Calculated properties

With r2SCAN meta-GGA, we obtain for tetragonal Mg3Zn2In (space group P4/mmm) a ρ × λ parallel to the c axis of 8.061 10⁻¹⁶ Ω m².
Calculations on Ti2RuAl3 (space group P3m1) with DFT (PBEsol) yield a ρ × λ parallel to the c axis of 18.82 10⁻¹⁶ Ω m².
Calculations on Ta2NbMo3 (space group R-3m) (on the lattice of Hf2NbMo3) with DFT (PBEsol) yield a ρ × λ parallel to the c axis of 13.59 10⁻¹⁶ Ω m².
Calculations on tetragonal CaTaIr2Al (space group I-4m2) (in the CaZrIr2Al lattice) with r2SCAN meta-GGA yield a ρ × λ parallel to the c axis of 13.44 10⁻¹⁶ Ω m².